DFT results

- (010) Cd2ZnSe3 surface (Imm2), CdSe termination above ZnSe, from the bulk band edges: r²SCAN+rVV10 E_vac − E_VBM 6.0 eV
- Ni(N2H5)2(SO4)2 (P-1), (001) surface, ending in H over H and 2 O, from the bulk band edges: r²SCAN+U+rVV10 E_vac − E_VBM 6.2 eV